Simulation summary

When a surface Al atom (bonded to 3 N and F; 1.8 Å below the adsorbate-free surface's top heavy atom) beside intact adsorbed HNMe2 on (0001)-oriented AlN with three-quarters of a monolayer of fluorine atoms, referenced to the topmost aluminum layer (coverage 1.00 × 10¹⁴ cm⁻²) is calculated with PBEsol ΔSCF on r2SCAN+rVV10 geometries (remark: its lab check passed, but had no case like this; the slab has an unscreened polarization field; the slab's own field lowers the top's lines by roughly 0.55 eV against the substrate's; a bond of the surface opens), the Al 2p3/2 relative binding energy (substrate line set to zero) is 0.78 eV. When a surface Al atom (bonded to 5 O, and to Br of the adsorbate; 0.1 Å below the adsorbate-free surface's top heavy atom) beside reacted HBr (split into Br (on Al) and H (on O)) on bare (1-102) surface of α-Al2O3 (coverage 0.82 × 10¹⁴ cm⁻²) is calculated with r2SCAN ΔSCF on r2SCAN+rVV10 geometries (remark: its lab check passed, but had no case like this; other products may be lower), the Al 2p3/2 relative binding energy (substrate line set to zero) is 0.04 eV, the initial-state contribution to the Al 2p3/2 core-level shift relative to the substrate peak is 0.00 eV and the final-state contribution to the Al 2p3/2 core-level shift relative to the substrate peak is 0.04 eV. When an Al atom (bonded to 2 C and Cl, and to O of the surface) of intact adsorbed AlMe2Cl on amorphous HfO2 with 6.7 F atoms/nm² (coverage 0.84 × 10¹⁴ cm⁻²) is calculated with HSE06 ΔSCF on r2SCAN+rVV10 geometries (remark: not checked against measurements; one small patch, and a learned potential made the glass; the surface is metastable, as it has a lower form), the ΔBE(Al 2p3/2) vs. Al bonded to 2 C and Cl in AlMe2Cl(g) is -1.62 eV.